Calculated properties

transition-state theory on rev-vdW-DF2//r2SCAN+rVV10 run on Cu native-oxide surrogate, Cu2O(100) with 5.6 bridging OH per square nanometer, tricarbonyl(trimethylenemethane)ruthenium adsorbed on a full inhibitor layer of 3-hexyne (bound by hexyne + H* → C6H11*; 2.8 per nm²), less one molecule per cell,, 1.43 nm² surface unit cell (remark: not checked against measurements; with estimated vibrations) finished: Arrhenius parameter E_a of molecular desorption at 250 °C = 0.55 eV, common logarithm of k_des in s⁻¹ for the molecularly adsorbed species leaving intact at 150 °C = 11.0, common logarithm of k_des in s⁻¹ for the molecularly adsorbed species leaving intact at 250 °C = 12.3, common logarithm of k_des in s⁻¹ for the molecularly adsorbed species leaving intact at 350 °C = 13.1
transition-state theory on optB88-vdW//r2SCAN+rVV10 run on clean Ru(0001), tetrakis(dimethylamido)hafnium adsorbed on a full inhibitor layer of thiophene (bound by thiophene → C4H4S*; 2.5 per nm²), less one molecule per cell,, 1.57 nm² surface unit cell (remark: not checked against measurements; with estimated vibrations) finished: Arrhenius parameter E_a of molecular desorption at 250 °C = 1.44 eV, common logarithm of k_des in s⁻¹ for the molecularly adsorbed species leaving intact at 150 °C = 6.4, common logarithm of k_des in s⁻¹ for the molecularly adsorbed species leaving intact at 250 °C = 9.7, common logarithm of k_des in s⁻¹ for the molecularly adsorbed species leaving intact at 350 °C = 11.9